Relaxed structures from a DFT study of these cases:
- an O vacancy with added 2 H near the interface of amorphous HfO2 on amorphous SiO2
- an O vacancy near the interface of amorphous HfO2 on amorphous SiO2

They can include metastable forms and reference structures, such as a clean host or a free molecule. Learned potentials proposed many of the starting structures, and made any amorphous part.

A periodic cell (H2Hf40O149Si35, charge +4), relaxed in r2SCAN:
226
Lattice="11 0 0 0 11 0 0 0 24.3671" pbc="T T T"
Si 8.157 2.399 0.272
O 7.265 3.837 0.344
Hf 3.324 10.655 0.344
O 1.268 3.041 0.448
O 1.018 8.602 0.602
O 7.159 1.268 0.947
Hf 4.471 7.525 0.89
O 9.179 8.815 1.081
O 9.46 2.831 1.18
O 6.348 8.13 1.18
Hf 10.835 10.22 1.228
Hf 0.047 4.47 1.285
O 1.587 0.246 1.409
O 8.728 6.213 1.381
Hf 7.4 10.094 1.392
O 4.029 0.763 1.993
O 3.428 9.205 2.037
O 9.223 0.203 2.053
Hf 2.294 2.092 2.084
O 4.162 3.193 2.417
O 0.285 6.301 2.418
O 3.451 6.677 2.43
Hf 7.759 4.865 2.571
Hf 5.71 1.856 2.733
O 1.722 4.14 2.712
Hf 9.491 7.634 2.807
O 0.137 8.984 2.94
O 6.018 10.68 2.928
O 7.47 2.882 3.064
Hf 1.803 7.797 3.094
O 7.927 8.937 3.129
O 0.367 1.905 3.163
Hf 9.317 1.882 3.191
O 9.768 4.242 3.156
Hf 3.704 4.901 3.436
O 5.849 5.155 3.365
Hf 3.824 10.479 3.647
O 8.086 6.312 3.93
O 2.582 1.045 4.046
Hf 0.145 5.202 4.376
O 8.171 0.465 4.469
O 2.828 8.838 4.542
O 5.3 1.765 4.65
O 1.996 6.146 4.557
O 10.456 7.199 4.64
Hf 7.003 9.739 4.619
Hf 1.054 1.834 5.152
O 3.703 3.861 5.198
O 6.121 7.977 5.197
O 9.919 2.175 5.301
H 6.954 3.3 5.282
Hf 6.494 6.023 5.251
O 4.971 10.121 5.284
O 1.15 3.854 5.513
O 4.439 6.188 5.469
O 7.396 4.067 5.682
O 0.277 0.054 5.907
O 8.638 9.208 5.862
O 9.946 5.225 6.116
Hf 4.195 8.251 6.067
Hf 9.258 0.217 6.163
Hf 4.34 2.347 6.364
Hf 9.639 7.356 6.43
Hf 2.646 5.209 6.466
H 5.097 10.872 6.515
O 2.416 1.711 6.719
Hf 9.148 3.455 6.776
O 7.78 6.558 6.879
O 8.091 1.595 7.125
O 0.393 8.031 7.16
O 5.079 0.506 7.317
O 3.064 7.051 7.325
O 2.741 9.922 7.383
Hf 0.779 9.994 7.604
O 5.723 2.957 7.732
O 10.903 3.051 7.945
O 3.333 3.812 7.877
O 1.174 5.465 7.939
O 5.049 8.761 7.854
O 9.692 10.423 7.966
O 5.614 5.817 8.261
Hf 6.648 1.284 8.593
Hf 1.794 2.283 8.629
O 8.673 4.199 8.606
Hf 1.703 7.288 8.83
O 0.8 0.57 8.937
Hf 7.641 6.067 8.864
O 9.683 6.581 9.017
Hf 3.991 10.328 8.953
Hf 10.739 4.69 9.248
Hf 4.933 4.157 9.306
O 3.474 1.356 9.387
Hf 4.871 7.42 9.379
O 0.503 8.883 9.517
O 3.16 8.556 9.609
O 6.089 10.553 9.558
O 8.398 1.457 9.737
O 6.936 7.719 9.705
Hf 9.894 0.074 9.909
O 3.525 5.943 9.914
O 5.943 2.377 10.18
O 1.293 3.525 10.258
O 6.736 4.817 10.281
O 0.876 6.192 10.444
O 9.05 9.368 10.652
Hf 7.923 3.233 10.763
Hf 10.352 7.724 10.824
O 3.872 3.727 11.049
O 9.829 3.863 10.975
Hf 7.037 9.382 11.044
O 3.859 10.638 11.234
O 5.097 8.398 11.257
O 10.711 0.96 11.382
Hf 4.119 1.721 11.454
Hf 2.492 5.135 11.564
O 8.904 6.678 11.771
O 7.351 0.034 12.033
Hf 0.208 2.704 12.032
Si 4.17 9.37 12.213
O 2.303 1.934 12.348
O 0.357 7.854 12.477
O 7.779 2.582 12.556
O 5.389 1.583 12.897
O 7.259 8.245 12.928
Si 6.976 1.247 13.046
O 1.066 4.412 13.021
O 3.471 5.975 13.019
O 2.938 8.746 13.025
Si 8.386 7.057 13.246
O 5.272 9.793 13.357
Si 1.853 1.482 13.902
O 0.332 1.988 13.88
O 2.038 10.916 14.001
O 7.722 5.855 14.079
Si 0.07 7.648 14.061
Si 6.183 8.699 14.145
O 9.694 4.22 14.236
O 9.461 7.807 14.192
Si 4.332 6.079 14.396
O 5.369 7.348 14.375
Si 2.318 9.402 14.402
O 7.449 0.879 14.526
Si 0.271 4.637 14.505
O 5.069 4.644 14.584
O 0.475 6.221 14.666
O 2.837 2.237 14.9
O 0.93 8.741 14.856
Si 8.415 4.788 15.111
O 7.097 9.374 15.278
O 3.389 9.308 15.6
O 7.241 3.821 15.688
Si 7.695 10.856 15.734
O 3.504 6.341 15.772
O 0.715 3.932 15.873
Si 5.628 3.937 15.951
O 9.231 10.946 16.247
O 4.981 2.482 16.265
Si 3.433 2.035 16.4
O 9.125 5.491 16.377
O 3.129 0.536 16.885
O 0.328 1.445 16.9
O 6.814 0.301 16.992
Si 3.385 9.968 17.088
Si 0.922 2.962 17.162
O 5.125 4.859 17.202
Si 4.26 6.243 17.22
O 2.528 2.946 17.388
O 5.387 7.385 17.449
Si 10.03 0.643 17.49
O 4.787 9.868 17.809
Si 8.972 5.706 17.971
O 2.403 9.113 18.043
O 7.713 6.614 18.249
Si 6.213 10.427 18.187
O 9.193 1.77 18.336
O 3.162 6.516 18.379
O 0.189 3.487 18.508
O 10.283 6.444 18.54
Si 6.518 7.578 18.593
O 7.076 9.102 18.552
O 10.337 10.487 18.593
O 8.713 4.31 18.741
Si 9.72 3.11 19.094
Si 2.634 7.89 19.094
O 6.107 0.391 19.452
O 1.242 7.615 19.798
Si 10.728 7.14 19.915
O 5.983 7.17 20.078
Si 9.901 10.088 20.104
O 3.655 8.319 20.304
O 9.846 8.473 20.257
O 8.48 10.737 20.558
Si 7.089 0.553 20.693
O 9.75 2.937 20.731
O 7.301 2.132 20.901
O 10.653 6.03 21.13
Si 4.799 7.513 21.114
O 0.027 10.713 21.116
Si 8.459 2.896 21.697
O 4.147 6.168 21.766
O 6.247 0.031 21.974
O 7.923 4.355 22.169
O 5.465 8.473 22.293
Si 0.561 0.19 22.538
O 1.194 1.697 22.48
Si 10.876 6.417 22.683
O 1.243 7.347 22.659
O 2.752 3.976 22.792
O 5.338 4.08 22.883
Si 4.01 5.033 22.923
Si 6.088 9.811 22.963
O 1.845 10.15 22.982
O 8.649 2.11 23.135
O 9.613 7.326 23.074
Si 6.791 4.627 23.286
Si 2.119 2.627 23.436
Si 1.761 8.551 23.544
O 6.739 6.176 23.64
O 7.533 9.479 23.673
O 10.549 10.942 23.759
O 0.011 5.284 23.86
O 3.346 8.544 23.919
O 3.194 1.645 24.173
Hf 8.079 7.519 24.184
O 4.001 5.828 24.343
O 5.281 10.316 24.302

A periodic cell (H2Hf40O149Si35, charge +3, net moment 1 μB), relaxed in r2SCAN:
226
Lattice="11 0 0 0 11 0 0 0 24.3671" pbc="T T T"
Hf 8.057 7.417 0.004
Si 8.051 2.366 0.209
O 7.098 3.716 0.211
Hf 3.278 10.731 0.286
O 1.187 3.266 0.548
O 0.865 8.595 0.506
Hf 4.352 7.568 0.911
O 7.111 1.226 0.963
Hf 10.661 4.652 1.035
O 9.358 2.808 1.111
O 8.788 5.822 1.239
O 6.264 8.059 1.217
Hf 10.821 10.201 1.214
O 1.54 0.251 1.407
O 9.049 8.696 1.376
Hf 7.299 10.069 1.453
O 3.97 0.85 1.921
O 3.419 9.251 1.893
O 9.194 0.149 2.043
Hf 2.29 2.189 2.087
O 0.574 5.96 2.261
O 4.296 3.283 2.425
O 3.43 6.691 2.504
Hf 5.718 1.897 2.701
Hf 7.863 4.924 2.782
O 5.843 10.762 2.908
O 7.457 2.935 3.038
O 0.187 9.042 2.984
Hf 9.307 1.885 3.132
O 0.343 1.886 3.152
O 1.98 3.926 3.16
O 9.767 4.174 3.195
Hf 1.626 7.578 3.21
O 7.573 9.112 3.279
Hf 9.351 8.203 3.414
O 5.973 5.299 3.513
Hf 3.676 10.459 3.501
Hf 3.833 4.936 3.566
O 2.609 1.093 4.006
O 8.213 6.51 4.053
Hf 0.368 4.936 4.253
O 8.172 0.528 4.38
O 10.826 7.009 4.462
O 2.734 8.763 4.474
O 5.462 1.724 4.681
O 2.115 6.027 4.666
Hf 6.678 10.091 4.741
Hf 1.091 1.79 5.129
O 4.686 10.172 5.195
O 9.958 2.139 5.29
O 3.91 3.882 5.35
H 6.923 3.485 5.386
Hf 6.551 6.226 5.356
O 4.498 6.32 5.419
O 9.235 8.952 5.362
O 6.164 8.205 5.456
O 1.253 3.757 5.674
O 7.501 4.216 5.662
O 0.311 10.997 5.814
O 10.074 5.143 6.008
Hf 4.07 8.323 6.005
Hf 9.226 0.163 6.072
Hf 4.433 2.168 6.345
Hf 9.883 7.173 6.313
Hf 2.738 5.149 6.532
O 2.459 1.604 6.721
Hf 9.216 3.427 6.748
O 7.964 6.662 6.92
O 8.189 1.619 7.102
O 0.531 7.947 7.133
O 3.202 7.004 7.395
O 2.811 9.733 7.372
O 5.055 0.505 7.494
Hf 0.822 9.961 7.471
O 5.819 2.948 7.658
H 6.124 8.946 7.711
O 9.702 10.284 7.848
O 5.191 8.733 7.859
O 10.934 3.04 7.987
O 3.358 3.719 7.971
O 1.239 5.452 7.979
O 5.706 5.798 8.233
Hf 6.692 1.217 8.477
Hf 1.823 2.272 8.581
O 8.736 4.197 8.582
O 0.812 0.514 8.788
Hf 1.774 7.299 8.827
Hf 7.728 6.05 8.865
Hf 4.05 10.401 8.96
O 9.766 6.536 9.089
Hf 5.019 4.092 9.268
Hf 10.796 4.67 9.276
O 3.378 1.294 9.485
Hf 4.912 7.347 9.479
O 0.552 8.875 9.482
O 3.286 8.537 9.596
O 6.14 10.47 9.581
O 8.45 1.367 9.711
O 6.976 7.692 9.711
Hf 9.97 0.018 9.789
O 3.624 5.885 9.948
O 5.97 2.3 10.109
O 1.337 3.513 10.279
O 6.804 4.759 10.262
O 0.98 6.206 10.473
O 9.103 9.364 10.624
Hf 7.96 3.14 10.712
Hf 10.41 7.726 10.809
O 3.947 3.69 11.039
O 9.848 3.82 10.973
Hf 7.104 9.367 11.05
O 10.804 0.928 11.259
O 5.162 8.335 11.329
O 3.952 10.606 11.252
Hf 4.143 1.704 11.467
Hf 2.537 5.075 11.56
O 8.936 6.714 11.769
Hf 0.231 2.655 11.995
O 7.357 10.984 12.099
Si 4.225 9.34 12.237
O 2.335 1.927 12.359
O 7.825 2.529 12.528
O 0.363 7.896 12.486
O 5.419 1.591 12.913
O 1.088 4.373 13.008
O 3.505 5.957 13.013
O 7.288 8.25 12.968
O 2.951 8.731 12.999
Si 6.995 1.23 13.07
Si 8.409 7.054 13.247
O 5.274 9.777 13.42
Si 1.861 1.47 13.898
O 0.332 1.952 13.853
O 7.738 5.826 14.036
O 2.041 10.904 13.981
Si 0.082 7.646 14.059
O 9.715 4.196 14.232
O 9.475 7.782 14.221
Si 6.211 8.696 14.185
Si 4.356 6.07 14.392
O 5.407 7.332 14.414
Si 2.323 9.388 14.369
Si 0.292 4.625 14.477
O 7.429 0.901 14.576
O 5.087 4.632 14.582
O 0.502 6.208 14.623
O 2.835 2.232 14.901
O 0.948 8.729 14.863
Si 8.428 4.775 15.083
O 7.119 9.391 15.319
O 3.404 9.307 15.553
O 7.257 3.817 15.684
O 3.504 6.322 15.757
Si 7.738 10.869 15.764
Si 5.643 3.926 15.948
O 0.749 3.96 15.862
O 9.301 10.976 16.192
O 4.999 2.466 16.258
O 9.128 5.514 16.331
Si 3.444 2.035 16.395
O 3.115 0.541 16.878
O 0.373 1.496 16.86
Si 3.414 9.973 17.03
O 6.968 0.296 17.103
Si 0.959 3.004 17.157
O 5.125 4.85 17.194
Si 4.232 6.219 17.217
Si 10.066 0.709 17.437
O 2.566 2.973 17.383
O 5.323 7.384 17.49
O 4.862 9.895 17.636
Si 8.965 5.763 17.915
O 2.454 9.114 17.994
O 9.213 1.852 18.244
O 7.65 6.591 18.185
Si 6.233 10.405 18.211
O 3.11 6.481 18.355
O 10.243 6.599 18.418
O 0.227 3.516 18.512
Si 6.474 7.542 18.62
O 7.038 9.061 18.62
O 10.393 10.594 18.569
O 8.769 4.383 18.723
Si 2.638 7.891 19.049
Si 9.737 3.154 19.067
O 5.998 0.316 19.503
O 1.226 7.664 19.73
Si 10.689 7.264 19.809
O 5.956 7.098 20.098
Si 9.906 10.213 20.068
O 3.677 8.343 20.228
O 9.85 8.604 20.189
O 8.459 10.829 20.449
Si 7.042 0.563 20.688
O 9.691 2.936 20.693
O 7.219 2.151 20.834
O 10.492 6.171 21.008
Si 4.769 7.531 21.108
O 10.975 10.853 21.123
Si 8.384 2.897 21.649
O 4.019 6.246 21.756
O 6.343 0.017 22.035
O 7.843 4.351 22.11
O 5.445 8.5 22.258
O 1.094 7.494 22.524
Si 0.46 0.291 22.58
O 1.019 1.827 22.595
Si 10.72 6.573 22.552
O 2.629 4.071 22.788
O 5.23 4.158 22.782
Si 3.908 5.103 22.91
Si 6.11 9.778 22.996
O 1.767 10.26 22.982
O 8.573 2.075 23.069
O 9.482 7.447 23.077
Si 6.703 4.618 23.234
Si 1.974 2.777 23.511
Si 1.667 8.621 23.483
O 10.866 5.334 23.601
O 6.727 6.162 23.63
O 3.246 8.582 23.849
O 7.505 9.4 23.777
O 10.441 10.951 23.769
O 3.056 1.78 24.213
O 3.92 5.878 24.332
O 5.24 10.308 24.285

A periodic cell (H2Hf40O149Si35, charge +3, net moment 1 μB), relaxed in r2SCAN:
226
Lattice="11 0 0 0 11 0 0 0 24.3671" pbc="T T T"
Si 8.008 2.424 0.261
O 7.089 3.802 0.273
Hf 3.272 10.723 0.344
O 1.171 3.25 0.547
O 0.871 8.618 0.454
Hf 4.378 7.595 0.941
O 7.072 1.326 1.08
Hf 10.732 4.712 1.066
O 9.274 2.87 1.201
O 8.849 5.883 1.188
O 6.293 8.079 1.195
Hf 10.82 10.198 1.165
O 9.107 8.715 1.324
O 1.525 0.274 1.37
Hf 7.297 10.072 1.451
O 9.192 0.171 1.976
O 3.971 0.823 1.984
O 3.414 9.273 1.976
Hf 2.278 2.174 2.106
O 0.589 6.046 2.271
O 4.272 3.266 2.407
O 3.452 6.718 2.52
Hf 5.648 1.847 2.727
Hf 7.897 4.996 2.695
O 0.231 9.07 2.97
O 5.874 10.703 2.962
Hf 9.35 1.853 3.126
O 1.952 3.95 3.108
O 0.336 1.874 3.162
O 9.781 4.219 3.172
O 7.635 9.047 3.188
O 7.418 2.969 3.33
Hf 1.705 7.643 3.278
O 5.976 5.301 3.42
Hf 9.425 8.177 3.371
Hf 3.825 4.937 3.527
Hf 3.748 10.462 3.624
O 2.546 1.032 4.011
O 8.248 6.48 3.98
O 8.216 0.485 4.338
H 7.295 3.273 4.327
Hf 0.366 4.979 4.262
O 10.859 7.052 4.492
O 2.829 8.783 4.556
O 5.285 1.676 4.656
O 2.14 6.046 4.653
Hf 6.836 9.913 4.748
Hf 1.07 1.805 5.164
O 9.919 2.182 5.279
O 3.872 3.891 5.287
Hf 6.574 6.067 5.343
O 9.149 8.928 5.315
O 4.843 10.13 5.315
O 6.222 8.077 5.407
O 4.534 6.238 5.488
O 1.261 3.78 5.639
O 7.46 4.161 5.558
O 0.278 0.025 5.838
O 10.085 5.156 5.989
Hf 9.198 0.222 6.098
Hf 4.212 8.247 6.115
Hf 9.853 7.169 6.319
Hf 4.413 2.316 6.371
Hf 2.723 5.16 6.534
Hf 9.01 3.491 6.64
H 5.03 10.84 6.585
O 2.481 1.634 6.701
O 7.97 6.598 6.907
O 8.129 1.613 7.108
O 0.498 7.955 7.134
O 5.05 0.466 7.379
O 3.17 6.989 7.414
O 2.75 9.798 7.404
Hf 0.778 9.958 7.482
O 5.8 2.908 7.738
O 9.66 10.3 7.85
O 3.381 3.734 7.927
O 5.072 8.755 7.906
O 10.978 3.007 7.962
O 1.225 5.45 7.955
O 5.719 5.775 8.221
O 8.726 4.171 8.541
Hf 6.697 1.198 8.557
Hf 1.816 2.238 8.582
O 0.815 0.492 8.829
Hf 1.718 7.297 8.826
Hf 7.729 6.044 8.869
Hf 3.985 10.272 8.998
O 9.767 6.511 9.067
Hf 10.79 4.609 9.211
Hf 5.017 4.108 9.319
O 3.459 1.279 9.42
Hf 4.915 7.364 9.37
O 0.475 8.886 9.486
O 6.093 10.508 9.601
O 8.439 1.342 9.705
O 6.971 7.663 9.731
O 3.179 8.483 9.667
Hf 9.969 10.959 9.816
O 3.662 5.845 9.938
O 5.988 2.298 10.16
O 1.351 3.491 10.258
O 6.821 4.744 10.265
O 0.975 6.191 10.459
O 9.071 9.319 10.638
Hf 7.973 3.129 10.723
Hf 10.382 7.681 10.818
O 9.862 3.8 10.946
Hf 7.064 9.352 11.04
O 3.934 3.662 11.056
O 3.864 10.577 11.25
O 10.744 0.917 11.282
O 5.133 8.347 11.269
Hf 4.143 1.667 11.436
Hf 2.54 5.08 11.535
O 8.932 6.66 11.789
Hf 0.249 2.643 11.978
O 7.372 10.97 12.089
Si 4.188 9.307 12.214
O 2.328 1.887 12.336
O 7.813 2.524 12.534
O 0.353 7.88 12.483
O 5.408 1.549 12.892
O 1.076 4.363 12.998
O 3.49 5.944 13.009
O 7.274 8.225 12.952
O 2.945 8.693 13.021
Si 6.988 1.212 13.054
Si 8.399 7.038 13.255
O 5.265 9.754 13.373
O 0.336 1.94 13.84
Si 1.861 1.448 13.883
O 2.045 10.883 13.994
O 7.724 5.827 14.068
Si 0.076 7.634 14.059
O 9.697 4.188 14.236
O 9.468 7.779 14.219
Si 6.194 8.681 14.159
Si 4.34 6.06 14.386
O 5.388 7.322 14.399
Si 2.329 9.367 14.385
Si 0.279 4.609 14.466
O 7.415 0.894 14.563
O 5.075 4.625 14.582
O 0.485 6.193 14.623
O 2.829 2.224 14.884
O 0.95 8.707 14.871
Si 8.417 4.761 15.097
O 7.09 9.382 15.299
O 3.417 9.297 15.568
O 7.243 3.801 15.691
O 3.496 6.319 15.756
Si 7.698 10.861 15.753
O 0.727 3.944 15.858
Si 5.631 3.923 15.949
O 9.25 10.97 16.219
O 4.979 2.468 16.264
Si 3.427 2.031 16.382
O 9.112 5.482 16.359
O 3.109 0.534 16.863
O 0.334 1.485 16.867
Si 3.398 9.97 17.045
O 6.885 0.295 17.065
Si 0.933 2.99 17.154
O 5.121 4.854 17.195
Si 4.236 6.227 17.21
O 2.539 2.956 17.375
Si 10.03 0.7 17.453
O 5.334 7.391 17.47
O 4.807 9.891 17.745
Si 8.949 5.744 17.94
O 2.414 9.112 17.988
O 7.64 6.579 18.217
Si 6.215 10.412 18.216
O 9.191 1.836 18.287
O 3.126 6.497 18.36
O 10.227 6.588 18.431
O 0.211 3.501 18.518
Si 6.471 7.557 18.611
O 7.048 9.073 18.592
O 10.361 10.574 18.574
O 8.761 4.374 18.769
Si 2.628 7.899 19.047
Si 9.731 3.141 19.099
O 6.041 0.336 19.507
O 1.219 7.657 19.722
Si 10.686 7.256 19.814
O 5.942 7.144 20.096
Si 9.912 10.204 20.085
O 3.649 8.359 20.243
O 9.852 8.595 20.212
O 8.476 10.824 20.514
Si 7.059 0.572 20.71
O 9.703 2.926 20.733
O 7.236 2.161 20.869
O 10.527 6.157 21.016
Si 4.759 7.562 21.112
O 0.019 10.854 21.097
Si 8.396 2.902 21.69
O 4.031 6.27 21.779
O 6.317 0.052 22.048
O 7.876 4.363 22.152
O 5.43 8.539 22.264
Si 0.515 0.298 22.549
Si 10.787 6.585 22.547
O 1.171 7.493 22.498
O 1.09 1.83 22.576
O 2.664 4.083 22.833
O 5.26 4.191 22.796
Si 3.933 5.128 22.933
O 9.554 7.483 23.048
Si 6.099 9.81 23.007
O 1.82 10.269 22.956
O 8.536 2.096 23.136
Si 6.724 4.67 23.25
Si 2.006 2.776 23.533
Si 1.708 8.638 23.458
O 10.935 5.371 23.621
O 6.763 6.219 23.601
O 10.478 10.975 23.726
O 7.517 9.443 23.759
O 3.273 8.61 23.895
O 3.083 1.79 24.267
Hf 8.112 7.474 24.314
O 5.264 10.334 24.328
O 3.964 5.905 24.357

A periodic cell (H2Hf40O149Si35, charge +1, net moment 1 μB), relaxed in r2SCAN:
226
Lattice="11 0 0 0 11 0 0 0 24.3671" pbc="T T T"
O 7.05 3.72 0.098
Hf 8.052 7.397 0.075
Si 7.989 2.379 0.181
Hf 3.346 10.748 0.234
O 1.221 3.259 0.574
O 0.828 8.724 0.609
O 7.027 1.269 0.931
Hf 4.336 7.572 0.916
O 9.307 2.8 1.076
Hf 10.632 4.596 1.114
O 6.248 8.005 1.193
O 1.691 0.213 1.327
O 8.729 5.837 1.38
O 9.025 8.697 1.4
Hf 10.835 10.402 1.432
Hf 7.251 10.084 1.452
O 4.001 0.887 1.897
O 3.521 9.273 1.879
O 8.988 0.103 2.018
Hf 2.226 2.078 2.081
O 0.643 5.85 2.294
O 4.117 3.365 2.54
O 3.426 6.686 2.505
Hf 5.637 1.959 2.72
O 0.148 1.325 2.863
O 7.363 3.011 2.982
Hf 7.885 4.975 2.998
O 0.167 9.077 3.035
O 5.859 10.817 2.958
Hf 9.214 1.863 3.098
O 9.761 4.152 3.173
Hf 1.598 7.58 3.249
O 7.49 9.069 3.265
O 1.458 3.414 3.436
Hf 9.307 8.222 3.404
Hf 3.728 10.434 3.507
Hf 3.964 5.061 3.696
O 5.964 5.386 3.654
O 2.564 1.003 3.96
O 8.252 6.556 4.244
Hf 0.302 4.927 4.343
O 8.109 0.597 4.386
O 10.852 7.042 4.423
O 2.759 8.741 4.463
O 2.124 5.939 4.619
O 5.369 1.795 4.673
Hf 6.739 10.066 4.79
Hf 1.089 1.912 4.999
O 9.964 2.32 5.047
O 4.737 10.168 5.203
O 9.169 8.991 5.306
O 3.783 3.882 5.357
H 7.011 3.504 5.525
O 4.48 6.299 5.544
O 6.179 8.173 5.493
O 7.612 4.26 5.611
Hf 6.542 6.228 5.607
O 0.264 0.093 5.659
O 1.145 3.817 5.876
O 10.064 5.243 6.024
Hf 9.188 0.393 6.114
Hf 4.125 8.372 6.127
Hf 9.832 7.264 6.254
Hf 4.378 2.193 6.356
Hf 2.665 5.165 6.601
O 2.381 1.633 6.666
H 7.392 10.583 6.657
Hf 9.411 3.412 6.801
O 8.097 1.853 7.047
O 8.015 6.746 7.023
O 0.45 8.06 7.128
O 2.768 9.752 7.337
Hf 0.801 10.099 7.276
O 3.106 7.035 7.415
O 4.977 0.542 7.487
O 5.771 2.979 7.627
O 9.735 10.335 7.775
O 5.077 8.757 7.902
O 3.328 3.739 7.984
O 1.181 5.541 8.035
O 5.776 5.809 8.131
O 10.981 3.091 8.153
Hf 6.677 1.19 8.386
Hf 1.837 2.276 8.576
O 8.803 4.238 8.616
O 0.85 0.508 8.719
Hf 1.668 7.44 8.805
Hf 7.768 6.053 8.924
Hf 4.036 10.339 8.93
O 9.766 6.564 9.248
Hf 5.051 4.103 9.271
Hf 10.822 4.732 9.375
Hf 4.914 7.392 9.363
O 3.377 1.301 9.478
O 8.459 1.284 9.637
O 0.435 8.979 9.553
O 6.105 10.501 9.599
O 3.188 8.518 9.654
Hf 10.046 10.909 9.737
O 6.958 7.644 9.795
O 3.753 5.831 9.942
O 5.986 2.274 10.057
O 6.827 4.707 10.235
O 1.393 3.571 10.336
O 1.039 6.296 10.518
Hf 8.005 3.059 10.626
O 9.059 9.348 10.649
Hf 10.395 7.761 10.893
O 3.984 3.669 11.048
O 9.859 3.804 11.017
Hf 7.052 9.387 11.011
O 10.819 0.963 11.165
O 5.127 8.353 11.29
O 3.89 10.602 11.256
Hf 4.175 1.683 11.422
Hf 2.59 5.096 11.506
O 8.984 6.69 11.89
Hf 0.274 2.651 11.968
O 7.362 10.947 12.145
Si 4.184 9.326 12.209
O 2.369 1.899 12.357
O 7.843 2.5 12.468
O 0.345 7.98 12.573
O 5.434 1.585 12.901
O 1.085 4.379 13.015
O 3.513 5.945 13.024
O 7.271 8.243 12.984
O 2.936 8.707 13.02
Si 7.009 1.229 13.054
Si 8.405 7.083 13.326
O 5.232 9.769 13.4
O 0.345 1.93 13.83
Si 1.874 1.451 13.878
O 2.026 10.884 14.011
O 7.732 5.87 14.145
Si 0.062 7.671 14.127
Si 6.181 8.706 14.164
O 9.694 4.195 14.27
O 9.457 7.83 14.314
Si 4.352 6.07 14.396
O 5.385 7.342 14.432
Si 2.326 9.369 14.388
Si 0.282 4.623 14.46
O 7.445 0.941 14.582
O 5.097 4.64 14.611
O 0.46 6.209 14.646
O 2.833 2.211 14.905
O 0.974 8.707 14.951
Si 8.432 4.785 15.138
O 7.067 9.419 15.311
O 3.423 9.31 15.567
O 7.256 3.828 15.743
O 0.744 3.945 15.848
O 3.495 6.314 15.767
Si 7.691 10.887 15.762
Si 5.639 3.933 15.975
O 4.986 2.474 16.279
O 9.244 10.945 16.256
Si 3.433 2.032 16.396
O 9.153 5.493 16.397
O 3.122 0.539 16.899
O 0.339 1.479 16.863
Si 3.39 9.967 17.044
O 6.876 0.312 17.081
Si 0.934 2.99 17.138
O 5.103 4.844 17.226
Si 4.23 6.226 17.22
O 2.538 2.957 17.384
Si 10.039 0.697 17.467
O 5.345 7.372 17.469
O 4.808 9.858 17.717
Si 8.974 5.759 17.973
O 2.393 9.117 17.985
O 9.177 1.852 18.243
O 7.665 6.601 18.228
Si 6.197 10.406 18.212
O 3.115 6.511 18.362
O 0.201 3.507 18.494
O 10.251 6.583 18.496
Si 6.474 7.554 18.615
O 7.04 9.073 18.587
O 10.404 10.625 18.632
O 8.753 4.381 18.778
Si 9.723 3.14 19.075
Si 2.624 7.913 19.055
O 5.973 0.307 19.511
O 1.24 7.657 19.781
Si 10.702 7.259 19.883
O 5.934 7.131 20.089
Si 9.897 10.222 20.125
O 3.678 8.399 20.203
O 9.869 8.611 20.229
O 8.423 10.799 20.44
Si 7.023 0.555 20.691
O 9.7 2.893 20.692
O 7.218 2.142 20.801
O 10.52 6.175 21.084
Si 4.745 7.568 21.098
O 10.895 10.877 21.229
Si 8.38 2.882 21.636
O 3.96 6.293 21.718
O 6.335 0.018 22.043
O 7.844 4.352 22.029
O 5.418 8.524 22.248
O 1.002 1.864 22.612
Si 10.702 6.575 22.642
Si 0.433 0.329 22.673
O 5.22 4.219 22.667
O 1.065 7.506 22.651
O 2.613 4.102 22.776
Si 3.893 5.138 22.871
O 8.544 2.059 23.045
Si 6.146 9.761 22.999
O 1.74 10.283 22.994
Si 6.701 4.645 23.149
O 9.457 7.452 23.115
Si 1.992 2.796 23.513
O 6.762 6.182 23.549
Si 1.608 8.678 23.585
O 10.81 5.323 23.677
O 7.529 9.368 23.761
O 10.472 0.053 23.919
O 3.212 8.613 23.87
O 3.107 1.786 24.129
O 3.93 5.894 24.294
O 5.31 10.287 24.309
